CuAsBr (R-3m)
functional: r²SCAN+rVV10
relaxation strain of the exfoliated layer: -0.4 %
repeat distance per layer in the bulk: 11.06 angstrom
shortest interlayer contact: 3.82 angstrom